- K2TiBr4I2 (C2/m): DD-r2SCANH calculated lowest direct band-gap energy E_dir 3.280 eV, median optical transition energy 8.372 eV